With DFT-PBEsol, we obtain for the band of the O-H stretch of weakly hydrogen-bonded OH bonded to Hf and Si (mixed with the O-H stretch of weakly hydrogen-bonded OH bonded to Si; one mode per cell) at the reacting site after the step O-HfBr3* + H → O-HfBr2* + HBr (earlier: HfBr4 binds at O-H and loses Br as HBr) on α-cristobalite SiO₂(101) slab bearing 4.9 single silanols (≡Si-OH) per square nanometer of surface (in-plane cell area of 1.6 nm²) (remark: the product may have lower forms) a mean length of the stretching bonds of 0.995 Å.